DFT results

LDA run on β-gallium(II) selenide, +1% strain along [0001], no Poisson relaxation finished: onset of the high-absorption region (α ≥ 10/μm) = 2.659 eV, reflectance R at λ = 589 nm = 28.96 %, real refractive index (589 nm) = 3.325, absorption index k at 589 nm = 0.128, real refractive index (193 nm) = 2.133, absorption index k at 193 nm = 2.299; vs measured: unstrained GaSe (phase not stated): refractive index 2.94 (at 589 nm)
M06-2X run on ZrSeTe [I212121], -0.5% uniaxial strain along [010] finished: onset of the high-absorption region (α ≥ 10/μm) = 4.227 eV, reflectance R at λ = 589 nm = 16.10 %, real refractive index (589 nm) = 2.340, absorption index k at 589 nm = 0.000, real refractive index (193 nm) = 2.155, absorption index k at 193 nm = 1.649
HSE06 run on zinc metagermanate ilmenite, biaxially strained by -1.5% in the (11-20) plane finished: onset of the high-absorption region (α ≥ 10/μm) = 5.759 eV, reflectance R at λ = 589 nm = 9.617 %, real refractive index (589 nm) = 1.899, absorption index k at 589 nm = 0.000, real refractive index (193 nm) = 2.172, absorption index k at 193 nm = 0.234
sX-LDA run on calcium fluorosilicate [R-3] finished: onset of the high-absorption region (α ≥ 10/μm) = 11.27 eV, reflectance R at λ = 589 nm = 2.141 %, real refractive index (589 nm) = 1.343, absorption index k at 589 nm = 0.000, real refractive index (193 nm) = 1.384, absorption index k at 193 nm = 0.000
PBEsol run on Sc2PbZrO6 [R3] finished: onset of the high-absorption region (α ≥ 10/μm) = 3.641 eV, reflectance R at λ = 589 nm = 18.86 %, real refractive index (589 nm) = 2.535, absorption index k at 589 nm = 0.000, real refractive index (193 nm) = 2.310, absorption index k at 193 nm = 2.002
r2SCAN run on CdSnBr6 [R-3] finished: onset of the high-absorption region (α ≥ 10/μm) = 2.232 eV, reflectance R at λ = 589 nm = 20.10 %, real refractive index (589 nm) = 2.572, absorption index k at 589 nm = 0.343, real refractive index (193 nm) = 2.085, absorption index k at 193 nm = 1.022
PBEsol run on Ca2CdZnSe4 [Amm2] finished: onset of the high-absorption region (α ≥ 10/μm) = 2.818 eV, reflectance R at λ = 589 nm = 21.53 %, real refractive index (589 nm) = 2.715, absorption index k at 589 nm = 0.196, real refractive index (193 nm) = 1.711, absorption index k at 193 nm = 1.612
rev-vdW-DF2 run on YInS3 [Cmc2_1] finished: onset of the high-absorption region (α ≥ 10/μm) = 2.774 eV, reflectance R at λ = 589 nm = 24.90 %, real refractive index (589 nm) = 2.990, absorption index k at 589 nm = 0.077, real refractive index (193 nm) = 2.141, absorption index k at 193 nm = 1.876
r2SCAN run on Sc2InGa2N5 [I4mm] finished: onset of the high-absorption region (α ≥ 10/μm) = 3.241 eV, reflectance R at λ = 589 nm = 26.86 %, real refractive index (589 nm) = 3.139, real refractive index (193 nm) = 2.440, absorption index k at 193 nm = 2.075
rev-vdW-DF2 run on lead metastannate [C2/m] finished: onset of the high-absorption region (α ≥ 10/μm) = 2.793 eV, reflectance R at λ = 589 nm = 21.80 %, real refractive index (589 nm) = 2.750, absorption index k at 589 nm = 0.062, real refractive index (193 nm) = 2.181, absorption index k at 193 nm = 1.515
r2SCAN run on chalcopyrite silver aluminium selenide [I-42d], +1% strain along [001], no Poisson relaxation finished: onset of the high-absorption region (α ≥ 10/μm) = 3.261 eV, reflectance R at λ = 589 nm = 21.73 %, real refractive index (589 nm) = 2.741, absorption index k at 589 nm = 0.116, real refractive index (193 nm) = 2.506, absorption index k at 193 nm = 1.650; vs measured: unstrained AgAlSe2 (chalcopyrite, I-42d): refractive index 2.47
M06-SX run on BaNiCl6 [R-3m] finished: onset of the high-absorption region (α ≥ 10/μm) = 2.129 eV, reflectance R at λ = 589 nm = 31.29 %, real refractive index (589 nm) = 3.497, absorption index k at 589 nm = 0.368, real refractive index (193 nm) = 1.111, absorption index k at 193 nm = 0.353